First-principles data

transition-state theory with Eckart tunneling on PBE0-D3(BJ)//ωB97X-D3(BJ) gives the gas-phase abstraction Pt(CH3)2(CO)2 + NH2 → Pt(CH2)(CH3)(CO)2 + NH3 (remark: not checked against measurements) a log10 of the rate constant in cm³ molecule⁻¹ s⁻¹ (100 °C, high-pressure limit) of -14.7, a log10 of the rate constant in cm³ molecule⁻¹ s⁻¹ (200 °C, high-pressure limit) of -14.5, a log10 of the rate constant in cm³ molecule⁻¹ s⁻¹ (300 °C, high-pressure limit) of -14.2 and a log10 of the rate constant in cm³ molecule⁻¹ s⁻¹ (400 °C, high-pressure limit) of -14.0.
PBEsol on HSE06 geometries gives Si on C's site (charge 0; 2.0 Å into the 4H-SiC from the interface; nearest its centre are Si at 0.0 Å, C at 2.0 Å and Si at 2.2 Å) in a stack of heterostructure of SiO$_{2}$ on 4H-SiC with (11$\bar{2}$0) substrate orientation (remark: atoms' shifts narrowly missed their lab check; one small model of the interface) an initial-state C 1s binding-energy shift caused by the defect (one atom 3.2 Å from the defect's centre, the lower in value of 2 sorts there) of 0.17 eV, an initial-state C 1s binding-energy shift caused by the defect (one atom 3.2 Å from the defect's centre, the higher in value of 2 sorts there) of 0.29 eV, an initial-state Si 2p binding-energy shift caused by the defect (one atom 3.3 Å from the defect's centre) of 0.13 eV and an initial-state C 1s binding-energy shift caused by the defect (one atom 3.4 Å from the defect's centre) of 0.09 eV.
r²SCAN+rVV10 + harmonic transition-state theory on rescaled rev-vdW-DF2 geometries and vibrations gives inward diffusion of N at the ferromagnetic Ni(111) surface (2.1 N atoms/nm², from its most stable site up to 2.15 Å deep to that 2.15 to 4.3 Å deep) (remark: the same calculation in rev-vdW-DF2 missed its lab check) a log10 of the rate constant in s⁻¹ (200 °C) of -9.0, a log10 of the rate constant in s⁻¹ (300 °C) of -5.2 and a log10 of the rate constant in s⁻¹ (400 °C) of -2.5.
r2SCAN predicts that a Zn atom (with a share of the trapped electrons; neighbours O at 1.96, 2.01 and 2.13 Å; nearest metal Zn at 2.41 Å; 2.05 Å from the defect) at an O vacancy with one H 2.2 Å away (charge -1; as H on metal; the missing O was bonded to 1 Ga and 3 Zn; the metals nearest to the vacant site are Zn at 1.5 Å, Zn at 1.9 Å, Zn at 2.1 Å, Ga at 2.3 Å and Ga at 3.4 Å) in amorphous gallium-zinc oxide (1:1 Ga:Zn) (remark: a learned potential made the glass; the structure isn't a minimum in HSE06; metals trap two of the electrons) has a gain of s electrons in the atom's sphere (relative to the same atom without the defect) of 0.07.
r²SCAN+rVV10 gives the reaction H2O → OH* + H* (dissociative adsorption) on bare wurtzite ZnO(10-10) (slab area 1.34 nm² per cell) (remark: this method missed its lab check on barriers; a higher saddle may lie on the way; a lower path may exist) an activation barrier (from the adsorbed state) of 0.59 eV, a transition-state energy (relative to the separated reactants) of -0.71 eV and a reverse barrier of 0.61 eV.
HISS predicts that Ge_3≡Ge• + SH near the Al$_{2}$O$_{3}$/Ge(001) interface (0.5 Å deep in Ge, interface 2, bottom Ge(001)/Al$_{2}$O$_{3}$ interface) (remark: one site in one model; the site was built around H, so may be tight; a lower structure may be missing; not checked against measurements) has a binding energy (positive if bound) relative to a free SH radical (charge 0 before and after) of 1.90 eV, a binding energy (positive if bound) relative to a free SH radical (Fermi level at the VBM of Ge) of 1.90 eV, a binding energy (positive if bound) relative to a free SH radical (Fermi level at mid-gap of Ge) of 1.80 eV and a binding energy (positive if bound) relative to a free SH radical (Fermi level at the CBM of Ge) of 1.34 eV.
r²SCAN+rVV10//rev-vdW-DF2 predicts that the reaction Ir(CO)* → Ir* + CO* on Si-terminated IrSi(011) (axes b < a < c) precovered with 15.3 Si per nm² (1.57 nm² cell) (remark: the same calculation in rev-vdW-DF2 missed its lab check on clean surfaces' barriers; the surface itself rearranges; an adsorbed state may be short-lived; the barrier may be far too high, as the path may not begin at the reactant's lowest pose; the layer is metastable; only an estimate, as no saddle converged) has a reverse activation barrier from the separately adsorbed products of 0.39 eV.
rev-vdW-DF2 predicts that gaseous Gd(C5H4SiMe3)3 (C5H4SiMe3 has SMILES C[Si](C)(C)c1cc[cH-]c1) (from the crystal with space group Pbca, 8 formula units per primitive cell) has a dipole moment of 0.51 D and a mean Gd-C bond length of 2.712 Å.
r²SCAN+rVV10 predicts that the reaction H2 → H* + H* (dissociative adsorption) on SiO$_{2}$(0001) (α-quartz, bare, siloxane termination) (slab area 1.44 nm² per cell) (remark: this method missed its lab check on barriers; another bond may react more easily; may be largely strain) has an activation barrier (from the adsorbed state) of 3.27 eV, a transition-state energy (relative to the separated reactants) of 3.23 eV and a reverse barrier of 0.74 eV.
rev-vdW-DF2 gives the band of the Si-H stretch of SiH bonded to three Si (the lower in wavenumber of 2 such; 3 modes per cell) at the reacting site after the step Si-H* + Hf(MeCp)2Me(OMe) → Si-Hf(MeCp)2(OMe)* + CH4 on Si(100)-(2×1), with one H on each dimer atom (1.2 nm² cell) (remark: the product may have lower forms) a mean length of the stretching bonds of 1.510 Å.
r2SCAN predicts that an In atom (bonded to 6 O at 2.12 to 2.49 Å) (the higher in coupling of 2 such) in amorphous mixed oxide of indium, gallium and zinc in the atomic proportions 3:2:1 (quenched sample no. 3, free of defects) (remark: such values missed their lab check, which had only other elements; a learned potential made the glass; the sign means little, as η is near 1) has a quadrupole coupling C_Q of ¹¹⁵In of 221 MHz and a field-gradient asymmetry η of 0.92.
PBEsol predicts that wurtzite GaN with 16.7% Zn and 16.7% Hf on the cation sublattice ((0001) film with ε$_{xx}$ = ε$_{yy}$ = +2% in the film plane, one Ga$_{32}$Zn$_{8}$Hf$_{8}$N$_{48}$ SQS supercell, all dipoles reversed together via the layered hexagonal structure) (remark: not checked against measurements) has a switching barrier of 268.5 meV per formula unit, an energy of the reversed state relative to the start, with the dopants left in place of -3.3 meV per formula unit and a spontaneous polarization (half the charge switched along c) of 113.6 μC/cm².
r²SCAN + a Boltzmann size-effect model predicts that Co1 Si2 Y1 (Cmcm, No. 63) (monocrystalline with (111) top facet, current flow along [10$\bar{1}$], zero surface specularity) (remark: not checked against measurements; its bulk resistivity comes from a calculation that missed its lab check) has a square-wire resistivity at 295 K (5 nm wide) of 33.2 μΩ cm, a square-wire resistivity at 295 K (10 nm wide) of 25.3 μΩ cm and a square-wire resistivity at 295 K (20 nm wide) of 21.4 μΩ cm.
r²SCAN ΔSCF gives an O atom (neighbours Zn at 2.09 Å (which has 4 O), In at 2.11 Å (5 O), In at 2.16 Å (5 O), In at 2.21 Å (6 O)) in amorphous indium-zinc oxide (5:1 In:Zn) (quenched sample no. 6, free of defects) (remark: not checked against measurements; a learned potential made the glass) a core-level O 1s binding-energy shift (relative to its element's mean in the defect-free film) of 0.57 eV.
RPBE//r²SCAN+rVV10 predicts that the removal of one surface atom as Nb(g) on Nb(110) surface carrying 3.3 adsorbed hydrogen atoms per nm², with no termination before adsorption (0.92 nm^2 surface supercell) (remark: not checked against measurements; an upper bound) has a removal energy (at the easiest site found, with any ligands taken from the surface) of 7.62 eV.
r²SCAN+rVV10 on rev-vdW-DF2 geometries predicts that an ordered monolayer of the amine C4H11N (R-NH2 → RNH2*, R = butyl) on bare (10$\bar{1}$0)-oriented AlN surface (coverage 3.24 molecules nm⁻², 1 per surface cell) (remark: this kind of calculation missed its lab check; such changes were mostly too negative; protons moved, so the layer isn't quite the equation's product) has a change in work function on coating (the step in the vacuum level, with no band bending) of -0.25 eV.